DFT results

Task: estimate the RPA@r²SCAN result for KTaO3 (Pm-3m) (started as P4mm).
Answer: energy relative to the Pm-3m phase -0.02 meV/atom

Q: What does DFT-LDA give for CsMgF3 (Pm-3m) (started as P4/mbm)?
A: The energy relative to the Pm-3m phase is 0.01 meV/atom.

Q: What does DFT (PBEsol) give for rhombohedral PbHfS3 (R3m, #160)?
A: The energy relative to the Pm-3m phase is -112.0 meV/atom.

Task: estimate the DFT (PBEsol) result for orthorhombic Ni3Fe (Pmmm, #47).
Answer: energy relative to the Pm-3m phase 34.39 meV/atom, νH 0.295, polycrystalline P-wave velocity 6.337 km s⁻¹, transverse acoustic velocity vT in polycrystalline form 3.415 km s⁻¹ and θD from the mean sound velocity 516.9 K
When Ni3Fe (phase not stated) is measured, the Debye temperature is 400 K (calorimetric, approximate value, specific heat).